Simulation summary

Within HSE06@PBE, Al$_3$Si$_6$N$_{11}$ (P4bm, #100) is found to have a theoretical direct band gap of 2.471 eV.
Cd4SSeTe2 (P3m1, #156) was studied in mBJ, where its theoretical direct band gap equals 1.391 eV.